{"formula": "Ba2CaNbO6", "sg": "C2/m", "xc": "LDA", "remark": "doubtful: it includes the strain energy of another functional's geometry", "formation energy [eV per atom]": -3.08}
{"formula": "tetragonal CrWN", "sg": "No. 129", "xc": "HSE06", "formation energy [eV per atom]": 0.16}
{"formula": "Cd3PbSTe3", "sg": "P3m1", "xc": "BEEF-vdW", "formation energy [eV per atom]": -0.41}
{"formula": "Ti5HfSb2", "sg": "P-4m2", "xc": "PBEsol", "formation energy [eV per atom]": -0.40}
{"formula": "monoclinic Y2AsPSe8", "sg": "No. 5", "xc": "rVV10", "formation energy [eV per atom]": -0.70}
{"formula": "monoclinic In3AlLa2Te6", "sg": "No. 8", "xc": "optB86b-vdW", "remark": "doubtful: it includes the strain energy of another functional's geometry", "formation energy [eV per atom]": -0.73}
{"formula": "monoclinic Ga2InTe2Se", "sg": "No. 8", "xc": "PBEsol+D3(BJ)", "remark": "doubtful: it includes the strain energy of another functional's geometry", "formation energy [eV per atom]": -0.30}
{"formula": "tetragonal SnSrSSe", "sg": "No. 123", "xc": "HSE06", "formation energy [eV per atom]": -1.29}
{"formula": "Mo3Rh2Cu3", "sg": "P-4m2", "xc": "PET-OMat-S (machine-learned potential)", "formation energy [eV per atom]": 0.08}
{"formula": "CrVO4-type gallium phosphate", "lab value": "GaPO4 (trigonal, P3121): formation enthalpy -1413 kJ/mol", "xc": "vdW-DF-C09", "formation energy [eV per atom]": -2.22}
{"formula": "monoclinic Ag2H6As2IBr", "sg": "No. 6", "xc": "r2SCAN+D4", "formation energy [eV per atom]": -0.13}
{"formula": "monoclinic ThCaRb2Se4", "sg": "No. 10", "xc": "r2SCAN+rVV10", "formation energy [eV per atom]": -1.95}
{"formula": "Ga7N3Sb4", "sg": "R3", "xc": "PET-OMat-S (machine-learned potential)", "formation energy [eV per atom]": 0.01}
{"formula": "Ba2YO4", "sg": "I4/mmm", "xc": "PBEsol", "formation energy [eV per atom]": -2.74}
{"formula": "tetragonal In2STe2", "sg": "No. 109", "xc": "r2SCAN", "formation energy [eV per atom]": -0.48}
{"formula": "orthorhombic NbTaHfC2", "sg": "No. 44", "xc": "LDA", "remark": "doubtful: it includes the strain energy of another functional's geometry", "formation energy [eV per atom]": -0.74}
{"formula": "monoclinic ZnSn2PbSeS3", "sg": "No. 8", "xc": "PBEsol", "formation energy [eV per atom]": -0.52}
{"formula": "orthorhombic PtCaGe", "sg": "No. 44", "xc": "HSE06", "formation energy [eV per atom]": -0.96}
{"formula": "monoclinic RhV4", "sg": "No. 12", "xc": "PBEsol", "formation energy [eV per atom]": -0.23}
{"formula": "AgHg2InSe3S", "sg": "Cm", "xc": "r2SCAN+rVV10", "formation energy [eV per atom]": -0.38}
{"formula": "tetragonal ZnPt4Mg3", "sg": "No. 139", "xc": "r2SCAN", "formation energy [eV per atom]": -0.85}
{"formula": "tetragonal GaSr2Ba", "sg": "No. 123", "xc": "BLYP", "formation energy [eV per atom]": -0.21}
{"formula": "tetragonal Zn4Ca", "sg": "No. 139", "xc": "MS1", "formation energy [eV per atom]": -0.22}
{"formula": "tetragonal TaHf3C4", "sg": "No. 139", "xc": "LDA", "remark": "doubtful: it includes the strain energy of another functional's geometry", "formation energy [eV per atom]": -0.95}
{"formula": "orthorhombic AlGa2As3", "sg": "No. 21", "xc": "PBEsol", "formation energy [eV per atom]": -0.35}
{"formula": "hexagonal SnRe3Ge2", "sg": "No. 191", "xc": "SevenNet-l3i5 (machine-learned potential)", "formation energy [eV per atom]": 0.42}
{"formula": "orthorhombic SrCl2 (strontium chloride)", "sg": "No. 62", "lab value": "SrCl2 (Fm-3m): formation enthalpy -829 kJ/mol (298 K)", "xc": "HSE06", "formation energy [eV per atom]": -2.67}
{"formula": "orthorhombic HfTe", "sg": "No. 62", "xc": "PBEsol", "formation energy [eV per atom]": -0.72}
{"formula": "trigonal VTi3Hf2N6", "sg": "No. 164", "xc": "LDA", "remark": "doubtful: it includes the strain energy of another functional's geometry", "formation energy [eV per atom]": -2.02}
{"formula": "InGa3Sb2As2", "sg": "R3m", "xc": "r2SCAN", "formation energy [eV per atom]": -0.31}
{"formula": "orthorhombic AuRb2CsF4", "sg": "No. 44", "xc": "SG4", "remark": "doubtful: it includes the strain energy of another functional's geometry", "formation energy [eV per atom]": -1.95}
{"formula": "orthorhombic Al3CuAg2", "sg": "No. 65", "xc": "PET-OMat-S (machine-learned potential)", "formation energy [eV per atom]": -0.04}